Calculated properties

r²SCAN on r²SCAN+rVV10 geometries gives a freestanding (001)-oriented HfO2 thin film 6 cation layers thick, cut from the ferroelectric orthorhombic Pca2_1 phase (polar axis c, 1×2 cell, with 2 × (OH⁻ added on the positive face and H⁺ added on the negative face), doped with 1 Ta for Hf and 1 N for O per 52 Å² cell, dopants in the middle layers) (remark: not checked against measurements) a solution energy (taking up monoclinic TaON and giving off monoclinic HfO2) of 0.507 eV per Ta.